Within PBE+D3(BJ), a neutral Se-on-Te antisite (site 3 of 8) in a sheet of Bi5SbSeTe8 (30-atom cell) is found to have an ionization potential of 5.3 eV.